Calculated properties

Task: estimate the HSE06 on r²SCAN geometries result for GaAlAs₂ (P-4m2) at a substitutional Mg doping level of 1.4×10²¹/cm³ (12.5% of Al positions) (chemically ordered alloy, periodic neutral impurities, r2SCAN lattice of the undoped host, spin-orbit coupling neglected) (remark: not checked against measurements).
Answer: energy shift of the top of the valence band on doping, with the cores of the host atoms lined up 0.114 eV, fraction of spectral weight preserved at the valence band edge 96 %, Mg character of the VBM 0.9 %, EC(doped) − EC(undoped) with the host cores aligned 0.055 eV, spectral weight PKm(k) of the conduction band edge state 99 % and Mg character of the CBM 0.2 %

Task: estimate the TASK on r²SCAN geometries result for heavily Te-doped diamond (Fd-3m, doping concentration 1.4 × 10²¹ cm⁻³, 0.781% of C lattice sites) (neutral dopants in a periodic supercell, lattice constants fixed at the undoped r2SCAN values, 3m site symmetry, without SOC) (remark: not checked against measurements; another form is close in energy, and other methods may prefer it).
Answer: energy shift of the top of the valence band on doping, with the cores of the host atoms lined up 0.045 eV, fraction of spectral weight preserved at the valence band edge 94 % and Te character of the VBM 3.2 %

Q: What does LAK on r²SCAN+rVV10 geometries give for 2H-MoTe2 (P63/mmc) with Ge on 2.08% of the Te sites (5.4×10²⁰ cm⁻³) (bulk layered crystal, periodic array of neutral dopants, at the undoped r2SCAN+rVV10 lattice, no spin-orbit coupling) (remark: not checked against measurements)?
A: The energy shift of the top of the valence band on doping, with the cores of the host atoms lined up is -0.021 eV, the fraction of spectral weight preserved at the valence band edge is 94 %, the Ge character of the VBM is 0.2 %, the EC(doped) − EC(undoped) with the host cores aligned is 0.003 eV, the spectral weight PKm(k) of the conduction band edge state is 92 % and the Ge character of the CBM is 0.6 %.

Q: What does LAK on r²SCAN geometries give for P63mc 4H-SiC with 0.781% substitution of C by In (3.8×10²⁰ cm⁻³) (neutral dopant in a periodic supercell, hexagonal site with 4 Si neighbors, undoped r2SCAN lattice parameters, 3m site symmetry, without SOC) (remark: not checked against measurements; another form is close in energy, and other methods may prefer it)?
A: The energy shift of the top of the valence band on doping, with the cores of the host atoms lined up is -0.041 eV, the fraction of spectral weight preserved at the valence band edge is 88 %, the In character of the VBM is 0.2 %, the minority-spin VBM minus majority-spin VBM is 0.004 eV, the EC(doped) − EC(undoped) with the host cores aligned is -0.011 eV and the spectral weight PKm(k) of the conduction band edge state is 96 %.

Q: What does TASK on r²SCAN geometries give for AlSb (F-43m) with S on 1.56% of the Sb sites (2.7×10²⁰ cm⁻³) (periodic array of neutral dopants, at the undoped r2SCAN+rVV10 lattice, no spin-orbit coupling) (remark: not checked against measurements; its carriers are neither clearly free nor bound)?
A: The energy shift of the top of the valence band on doping, with the cores of the host atoms lined up is -0.021 eV, the fraction of spectral weight preserved at the valence band edge is 97 % and the S character of the VBM is 0.2 %.

Task: estimate the r2SCAN result for rutile GeO₂ (P42/mnm) with Mo at 4.17% of the Ge positions and a dopant density of 1.5 × 10²¹ /cm³ (neutral dopants in a periodic supercell, undoped r2SCAN lattice parameters, without SOC) (remark: not checked against measurements).
Answer: energy shift of the top of the valence band on doping, with the cores of the host atoms lined up -0.021 eV, fraction of spectral weight preserved at the valence band edge 99 %, Mo character of the VBM 0.1 %, minority-spin VBM minus majority-spin VBM 0.010 eV, EC(doped) − EC(undoped) with the host cores aligned 0.194 eV and spectral weight PKm(k) of the conduction band edge state 94 %

Q: What does HSE06 on r²SCAN geometries give for Lu-doped InGaZnO₄ (R3m, 11.1% of Ga sites substituted, 1.4×10²¹ cm⁻³) (ordered uncharged dopants in a crystal with separate gallium and zinc layers, r2SCAN-optimized lattice of the undoped material, spin-orbit effects ignored) (remark: not checked against measurements)?
A: The energy shift of the top of the valence band on doping, with the cores of the host atoms lined up is 0.010 eV, the fraction of spectral weight preserved at the valence band edge is 98 %, the Lu character of the VBM is 0.3 %, the EC(doped) − EC(undoped) with the host cores aligned is 0.110 eV, the spectral weight PKm(k) of the conduction band edge state is 97 % and the Lu character of the CBM is 1.5 %.

Q: What does r2SCAN give for R3m InGaZnO₄ with Ce substituted for 6.25% of the Ga atoms (7.7×10²⁰ cm⁻³) (ordered uncharged dopants in a crystal with separate gallium and zinc layers, r2SCAN-optimized lattice of the undoped material, spin-orbit effects ignored) (remark: not checked against measurements; its carriers are neither clearly free nor bound)?
A: The energy shift of the top of the valence band on doping, with the cores of the host atoms lined up is 0.002 eV, the fraction of spectral weight preserved at the valence band edge is 96 %, the Ce character of the VBM is 0.1 %, the minority-spin VBM minus majority-spin VBM is 0.001 eV, the EC(doped) − EC(undoped) with the host cores aligned is 0.068 eV and the spectral weight PKm(k) of the conduction band edge state is 86 %.

Task: estimate the LAK on r²SCAN+rVV10 geometries result for γ-InSe (R3m) with Sn on 6.25% of the In sites (1.1×10²¹ cm⁻³) (bulk layered crystal, periodic array of neutral dopants, site beside 3 Se and 1 In (in its layer's upper half, along z), at the undoped r2SCAN+rVV10 lattice, site symmetry 3m, no spin-orbit coupling) (remark: not checked against measurements; another form is close in energy, and other methods may prefer it; its carriers are neither clearly free nor bound).
Answer: energy shift of the top of the valence band on doping, with the cores of the host atoms lined up -0.047 eV, fraction of spectral weight preserved at the valence band edge 98 %, Sn character of the VBM 1.4 % and minority-spin VBM minus majority-spin VBM 0.011 eV

Q: What does LAK on r²SCAN geometries give for c-SrTiO₃:W (Pm-3m) with W_Ti on 6.25% of Ti sites, 1.0×10²¹ cm⁻³ (neutral dopants in a periodic supercell, undoped r2SCAN lattice parameters, without SOC) (remark: not checked against measurements)?
A: The energy shift of the top of the valence band on doping, with the cores of the host atoms lined up is -0.114 eV, the fraction of spectral weight preserved at the valence band edge is 98 %, the W character of the VBM is 0.0 %, the EC(doped) − EC(undoped) with the host cores aligned is -0.044 eV, the spectral weight PKm(k) of the conduction band edge state is 82 % and the W character of the CBM is 16 %.

Task: estimate the HSE06 on r²SCAN geometries result for cubic BN (F-43m) with Be on 1.56% of the B sites (1.3×10²¹ cm⁻³) (periodic array of neutral dopants, at the undoped r2SCAN lattice, no spin-orbit coupling) (remark: not checked against measurements).
Answer: energy shift of the top of the valence band on doping, with the cores of the host atoms lined up 0.151 eV, fraction of spectral weight preserved at the valence band edge 94 %, Be character of the VBM 1.5 %, EC(doped) − EC(undoped) with the host cores aligned 0.058 eV, spectral weight PKm(k) of the conduction band edge state 100 % and Be character of the CBM 0.7 %

Q: What does HSE06 on r²SCAN geometries give for In2O3 (Ia-3) with Se on 3.12% of the In sites (9.5×10²⁰ cm⁻³) (periodic array of neutral dopants, site beside 6 O, at the undoped r2SCAN lattice, site symmetry 1, no spin-orbit coupling) (remark: not checked against measurements; another form is close in energy, and other methods may prefer it)?
A: The energy shift of the top of the valence band on doping, with the cores of the host atoms lined up is -0.029 eV, the fraction of spectral weight preserved at the valence band edge is 86 %, the Se character of the VBM is 0.1 %, the EC(doped) − EC(undoped) with the host cores aligned is 0.057 eV, the spectral weight PKm(k) of the conduction band edge state is 85 % and the Se character of the CBM is 2.8 %.

Task: estimate the LAK on r²SCAN geometries result for GaAlAs₂ (P-4m2) with a substitutional S concentration of 6.8×10²⁰/cm³ (3.12% of As lattice sites) (chemically ordered alloy, periodic neutral impurities, r2SCAN lattice of the undoped host, spin-orbit coupling neglected) (remark: not checked against measurements).
Answer: energy shift of the top of the valence band on doping, with the cores of the host atoms lined up -0.072 eV, fraction of spectral weight preserved at the valence band edge 97 %, S character of the VBM 1.1 %, EC(doped) − EC(undoped) with the host cores aligned -0.084 eV, spectral weight PKm(k) of the conduction band edge state 95 % and S character of the CBM 2.5 %

Task: estimate the r²SCAN on r²SCAN+rVV10 geometries result for Sn-substituted γ-InSe (R3m, 2% Sn on the In site, 3.4×10²⁰ cm⁻³) (bulk layered crystal, periodic array of neutral dopants, site beside 3 Se and 1 In (in its layer's upper half, along z), at the undoped r2SCAN+rVV10 lattice, site symmetry m, no spin-orbit coupling) (remark: not checked against measurements; another form is close in energy, and other methods may prefer it; its carriers are neither clearly free nor bound).
Answer: energy shift of the top of the valence band on doping, with the cores of the host atoms lined up -0.014 eV, fraction of spectral weight preserved at the valence band edge 99 %, Sn character of the VBM 0.4 % and minority-spin VBM minus majority-spin VBM 0.006 eV

Q: What does TASK on r²SCAN geometries give for AlN (P63mc) with Si on 6.25% of the Al sites (3.0×10²¹ cm⁻³) (periodic array of neutral dopants, at the undoped r2SCAN lattice, site symmetry 3m, no spin-orbit coupling) (remark: not checked against measurements; another form is close in energy, and other methods may prefer it; its carriers are neither clearly free nor bound)?
A: The energy shift of the top of the valence band on doping, with the cores of the host atoms lined up is -0.054 eV, the fraction of spectral weight preserved at the valence band edge is 95 % and the Si character of the VBM is 0.8 %.

Task: estimate the TASK on r²SCAN geometries result for c-BN:C (F-43m) with C_B on 1.56% of B sites, 1.3×10²¹ cm⁻³ (neutral dopants in a periodic supercell, lattice constants fixed at the undoped r2SCAN values, 3m site symmetry, without SOC) (remark: not checked against measurements).
Answer: energy shift of the top of the valence band on doping, with the cores of the host atoms lined up 0.051 eV, fraction of spectral weight preserved at the valence band edge 86 %, C character of the VBM 0.5 %, minority-spin VBM minus majority-spin VBM 0.041 eV, EC(doped) − EC(undoped) with the host cores aligned -0.003 eV and spectral weight PKm(k) of the conduction band edge state 92 %

Task: estimate the LAK on r²SCAN geometries result for anatase TiO2 (I41/amd) with Si on 1.56% of the Ti sites (4.6×10²⁰ cm⁻³) (periodic array of neutral dopants, at the undoped r2SCAN lattice, no spin-orbit coupling) (remark: not checked against measurements).
Answer: energy shift of the top of the valence band on doping, with the cores of the host atoms lined up 0.013 eV, fraction of spectral weight preserved at the valence band edge 98 %, Si character of the VBM 0.0 %, EC(doped) − EC(undoped) with the host cores aligned 0.019 eV, spectral weight PKm(k) of the conduction band edge state 98 % and Si character of the CBM 0.0 %

Q: What does LAK on r²SCAN geometries give for ZnTe (F-43m) with Na on 1.56% of the Zn sites (2.8×10²⁰ cm⁻³) (periodic array of neutral dopants, at the undoped r2SCAN+rVV10 lattice, no spin-orbit coupling) (remark: not checked against measurements)?
A: The energy shift of the top of the valence band on doping, with the cores of the host atoms lined up is 0.049 eV, the fraction of spectral weight preserved at the valence band edge is 93 %, the Na character of the VBM is 0.1 %, the EC(doped) − EC(undoped) with the host cores aligned is 0.027 eV, the spectral weight PKm(k) of the conduction band edge state is 96 % and the Na character of the CBM is 0.0 %.

Task: estimate the r2SCAN result for In-site-doped InAs (F-43m) with 2.8×10²⁰ Pb atoms per cm³ (1.56% of that sublattice) (periodic dopant array, charge state q = 0, cell fixed to the undoped r2SCAN+rVV10 lattice, no SOC) (remark: not checked against measurements; its carriers are neither clearly free nor bound).
Answer: energy shift of the top of the valence band on doping, with the cores of the host atoms lined up -0.009 eV, fraction of spectral weight preserved at the valence band edge 100 %, Pb character of the VBM 0.3 %, EC(doped) − EC(undoped) with the host cores aligned -0.083 eV, spectral weight PKm(k) of the conduction band edge state 92 % and Pb character of the CBM 3.1 %

Task: estimate the TASK on r²SCAN geometries result for Pb-doped InGaZnO₄ (R3m, 11.1% of In sites substituted, 1.4×10²¹ cm⁻³) (ordered uncharged dopants in a crystal with separate gallium and zinc layers, r2SCAN-optimized lattice of the undoped material, spin-orbit effects ignored) (remark: not checked against measurements).
Answer: energy shift of the top of the valence band on doping, with the cores of the host atoms lined up 0.008 eV, fraction of spectral weight preserved at the valence band edge 99 %, Pb character of the VBM 0.0 % and minority-spin VBM minus majority-spin VBM 0.007 eV

Q: What does LAK on r²SCAN+rVV10 geometries give for HfS2 (P-3m1) with Ta on 11.1% of the Hf sites (1.7×10²¹ cm⁻³) (bulk layered crystal, periodic array of neutral dopants, at the undoped r2SCAN+rVV10 lattice, no spin-orbit coupling) (remark: not checked against measurements)?
A: The energy shift of the top of the valence band on doping, with the cores of the host atoms lined up is -0.029 eV, the fraction of spectral weight preserved at the valence band edge is 99 %, the Ta character of the VBM is 0.1 %, the minority-spin VBM minus majority-spin VBM is 0.003 eV, the EC(doped) − EC(undoped) with the host cores aligned is -0.229 eV and the spectral weight PKm(k) of the conduction band edge state is 74 %.

Q: What does HSE06 on r²SCAN geometries give for P-site-doped BP (F-43m) with 6.7×10²⁰ Se atoms per cm³ (1.56% of that sublattice) (neutral dopants in a periodic supercell, undoped r2SCAN lattice parameters, without SOC) (remark: not checked against measurements)?
A: The energy shift of the top of the valence band on doping, with the cores of the host atoms lined up is -0.035 eV, the fraction of spectral weight preserved at the valence band edge is 99 %, the Se character of the VBM is 0.6 %, the EC(doped) − EC(undoped) with the host cores aligned is -0.071 eV, the spectral weight PKm(k) of the conduction band edge state is 98 % and the Se character of the CBM is 2.3 %.

Q: What does HSE06 on r²SCAN geometries give for bulk GaP (F-43m) in which Cd substitutes for 6.25% of the Ga (N_Cd = 1.5×10²¹ cm⁻³) (neutral dopants in a periodic supercell, undoped r2SCAN lattice parameters, without SOC) (remark: not checked against measurements)?
A: The energy shift of the top of the valence band on doping, with the cores of the host atoms lined up is 0.195 eV, the fraction of spectral weight preserved at the valence band edge is 91 %, the Cd character of the VBM is 4.4 %, the EC(doped) − EC(undoped) with the host cores aligned is 0.109 eV, the spectral weight PKm(k) of the conduction band edge state is 96 % and the Cd character of the CBM is 2.5 %.

Task: estimate the HSE06 on r²SCAN geometries result for InAlP₂ (P-4m2) with a substitutional Cd concentration of 6.8×10²⁰/cm³ (6.25% of In lattice sites) (chemically ordered alloy, periodic neutral impurities, r2SCAN lattice of the undoped host, spin-orbit coupling neglected) (remark: not checked against measurements).
Answer: energy shift of the top of the valence band on doping, with the cores of the host atoms lined up 0.130 eV, fraction of spectral weight preserved at the valence band edge 94 %, Cd character of the VBM 3.1 %, EC(doped) − EC(undoped) with the host cores aligned 0.062 eV, spectral weight PKm(k) of the conduction band edge state 99 % and Cd character of the CBM 1.4 %

Q: What does LAK on r²SCAN geometries give for In-site-doped InP (F-43m) with 6.1×10²⁰ Mn atoms per cm³ (3.12% of that sublattice) (periodic array of neutral dopants, undoped r2SCAN+rVV10 lattice, site symmetry -43m, no SOC) (remark: not checked against measurements)?
A: The energy shift of the top of the valence band on doping, with the cores of the host atoms lined up is 0.094 eV, the fraction of spectral weight preserved at the valence band edge is 78 %, the Mn character of the VBM is 9.4 %, the minority-spin VBM minus majority-spin VBM is -0.315 eV, the EC(doped) − EC(undoped) with the host cores aligned is 0.060 eV and the spectral weight PKm(k) of the conduction band edge state is 98 %.

Task: estimate the LAK on r²SCAN geometries result for 1.3×10²¹ cm⁻³ S-doped SiC (polytype 4H, P63mc, Si-site dopant fraction 2.78%) (neutral dopants in a periodic supercell, hexagonal site with 4 C neighbours, lattice fixed at the undoped host's r2SCAN values, site symmetry m, without spin-orbit coupling) (remark: not checked against measurements; another form is close in energy, and other methods may prefer it).
Answer: energy shift of the top of the valence band on doping, with the cores of the host atoms lined up 0.049 eV, fraction of spectral weight preserved at the valence band edge 81 %, S character of the VBM 5.6 %, EC(doped) − EC(undoped) with the host cores aligned 0.141 eV, spectral weight PKm(k) of the conduction band edge state 72 % and S character of the CBM 4.7 %

Q: What does HSE06 on r²SCAN geometries give for bulk ZnSe (F-43m) in which Cl substitutes for 6.25% of the Se (N_Cl = 1.4×10²¹ cm⁻³) (neutral dopants in a periodic supercell, undoped r2SCAN lattice parameters, without SOC) (remark: not checked against measurements)?
A: The energy shift of the top of the valence band on doping, with the cores of the host atoms lined up is -0.140 eV, the fraction of spectral weight preserved at the valence band edge is 93 %, the Cl character of the VBM is 1.1 %, the EC(doped) − EC(undoped) with the host cores aligned is -0.254 eV, the spectral weight PKm(k) of the conduction band edge state is 98 % and the Cl character of the CBM is 2.7 %.

Task: estimate the r²SCAN on r²SCAN+rVV10 geometries result for 2H-stacked WSe₂ (P63/mmc) in which sulfur substitutes for 2.08% of the selenium atoms (impurity density 6.7×10²⁰ cm⁻³) (bulk layered material, ordered neutral dopants, lattice constants fixed at pristine r2SCAN+rVV10 values, SOC neglected) (remark: not checked against measurements).
Answer: energy shift of the top of the valence band on doping, with the cores of the host atoms lined up 0.006 eV, fraction of spectral weight preserved at the valence band edge 100 %, S character of the VBM 0.7 %, EC(doped) − EC(undoped) with the host cores aligned 0.008 eV, spectral weight PKm(k) of the conduction band edge state 100 % and S character of the CBM 0.5 %

Q: What does TASK on r²SCAN geometries give for bulk AlSb (F-43m) in which Ge substitutes for 6.25% of the Al (N_Ge = 1.1×10²¹ cm⁻³) (periodic dopant array, charge state q = 0, cell fixed to the undoped r2SCAN+rVV10 lattice, no SOC) (remark: not checked against measurements)?
A: The energy shift of the top of the valence band on doping, with the cores of the host atoms lined up is -0.028 eV, the fraction of spectral weight preserved at the valence band edge is 99 %, the Ge character of the VBM is 1.2 %, the minority-spin VBM minus majority-spin VBM is 0.030 eV, the EC(doped) − EC(undoped) with the host cores aligned is 0.010 eV and the spectral weight PKm(k) of the conduction band edge state is 81 %.

Q: What does TASK on r²SCAN geometries give for Al-site-doped AlAs (F-43m) with 3.4×10²⁰ Sn atoms per cm³ (1.56% of that sublattice) (neutral dopants in a periodic supercell, undoped r2SCAN lattice parameters, without SOC) (remark: not checked against measurements; dopant states pin the Fermi level, so the carrier count is an estimate)?
A: The energy shift of the top of the valence band on doping, with the cores of the host atoms lined up is -0.009 eV, the fraction of spectral weight preserved at the valence band edge is 99 %, the Sn character of the VBM is 0.6 %, the minority-spin VBM minus majority-spin VBM is 0.006 eV, the EC(doped) − EC(undoped) with the host cores aligned is -0.025 eV and the spectral weight PKm(k) of the conduction band edge state is 100 %.

Q: What does LAK on r²SCAN geometries give for Zn2SnO4 (P4122) with Ta on 25% of the Sn sites (3.1×10²¹ cm⁻³) (periodic array of neutral dopants, at the undoped r2SCAN lattice, no spin-orbit coupling) (remark: not checked against measurements)?
A: The energy shift of the top of the valence band on doping, with the cores of the host atoms lined up is -0.124 eV, the fraction of spectral weight preserved at the valence band edge is 95 %, the Ta character of the VBM is 0.4 %, the EC(doped) − EC(undoped) with the host cores aligned is 0.162 eV, the spectral weight PKm(k) of the conduction band edge state is 94 % and the Ta character of the CBM is 1.9 %.

Task: estimate the HSE06 on r²SCAN geometries result for Cl-doped MgZnO₂ (Pmc2₁), 3.12% Cl_O, 1.3×10²¹ cm⁻³ (ordered alloy, periodic array of neutral dopants, site beside 2 Mg and 2 Zn, at the undoped r2SCAN lattice, site symmetry m, no spin-orbit coupling) (remark: not checked against measurements; another form is close in energy, and other methods may prefer it).
Answer: energy shift of the top of the valence band on doping, with the cores of the host atoms lined up -0.057 eV, fraction of spectral weight preserved at the valence band edge 93 %, Cl character of the VBM 0.5 %, EC(doped) − EC(undoped) with the host cores aligned -0.132 eV, spectral weight PKm(k) of the conduction band edge state 98 % and Cl character of the CBM 1.6 %